* Co2Cu3Al2 [R3m], (11-20) surface, 6.5 Å film: r2SCAN WF 4.37 eV
* (100) Ru2PtGa3 surface [Cmmm], 8.4-Å-thick slab: r2SCAN electronic density of states near the Fermi level (within about 0.2 eV) 0.529 states/eV per atom
* Cu2TiTe3 [P21/m]: HSE06+D3(BJ) (remark: doubtful) calculated energy band gap 0.36 eV
* Ga5Al2As2Sb5 [P1], v_Ga^{0} center (site 2 of 5), pure-element reservoirs, 28-atom supercell: r2SCAN formation energy E_f 3.00 eV
* (100) AgMnO2 surface [C2/m], 10.7-Å-thick slab: PBEsol+SOC (remark: not the ground state) electron affinity (EA) 4.46 eV
* Ba5Ga [P4/mmm]: r2SCAN electronic density of states near the Fermi level (within about 0.4 eV) 1.352 states/eV per atom
* SrMg2Au4Al [R-3m], Al_i^{0} center, cell size N_atoms = 32: HSE06 electronic density of states near the Fermi level (within about 0.4 eV) 0.292 states/eV per atom
* (100) Pd8SbP2 surface [C2/m], 7.1-Å-thick slab: LDA (remark: doubtful: it includes the strain energy of another functional's geometry) γ_surf 1.60 J/m²
* (001) Ni8Sn2Sb surface [Immm], 10.9-Å-thick slab: LDA WF 4.75 eV
* Nb6PtGe [Pm-3], v_Ge^{0} center, pure-element reservoirs, 32-atom supercell: r2SCAN formation energy E_f 3.65 eV
* Au5Ag4Ge [P4/mmm]: PBEsol formation energy per atom -0.02 eV atom⁻¹
* (10-11) Mg6PtAg2 surface [P-3m1], 11.0-Å-thick slab: r2SCAN electronic density of states near the Fermi level (within about 0.2 eV) 0.410 states/eV per atom